Simulation summary

[r2SCAN+rVV10] NiCuAuSe (#71): enthalpy of formation = -0.11 eV atom⁻¹
[r2SCAN+U] pseudobrookite Sc₂TiO₅: enthalpy of formation = -3.70 eV atom⁻¹